triclinic Rb2CaSi4O10 (P-1) was studied in r²SCAN with spin–orbit coupling, where its VB spin splitting equals 0.00 meV, its valence-band spin-splitting coefficient α equals 0.00 eV Å, its spin-orbit-induced spin splitting in the conduction band equals 0.00 meV and its spin-splitting coefficient αCB equals 0.00 eV Å.
VMoP2 (Pmc21) was studied in r2SCAN, where its net spin moment equals 0.0 μB per atom.
MnTi2(PO4)3 (R-3c) was studied in r²SCAN+U, where its effective DOS Nv (T = 300 K) equals 2.5e+20 per cm³, its splitting between the top valence band and the next same-spin band equals 0.02 eV and its energy separation between the spin-up and spin-down valence-band maxima equals 2.31 eV.
triclinic NaCm(SeO4)2 (P-1) was studied in r2SCAN, where its ⟨V_Bader⟩(Na) equals 9.2 Å³, its mean atomic basin volume of curium from Bader analysis equals 16.5 Å³, its ⟨V_Bader⟩(Se) equals 8.1 Å³ and its ⟨V_Bader⟩(O) equals 15.6 Å³.
Within r2SCAN, YPuS3 (Pnma) is found to have a mh* along c of 1.4 m₀, a b-axis hole effective mass of 3.6 m₀ and an effective mass of holes in the a direction of 6.6 m₀.
Within HSE06, ganomalite (Ca5Pb9MnSi9O33) is found to have a computed minimum direct band gap of 3.54 eV and a computed band-gap energy (incl. SOC) of 3.40 eV.
monoclinic Cs2SnSe2S (C2/m) was studied in r²SCAN+rVV10, where its E_hull equals 0.0 meV/atom, its cohesive energy per atom equals 3.38 eV/atom, its theoretical density equals 4.15 g/cc and its heat of formation with spin-orbit effects included equals -1.128 eV/atom.
Within r2SCAN, monoclinic Li3PaPu2Se6 (C2/m) is found to have a density of states at the Fermi energy including spin-orbit interaction of 0.68 per eV per atom.